At the mBEEF level, HgCoS2 (R-3m) shows a computed E<sub>g</sub> of 0.00 eV.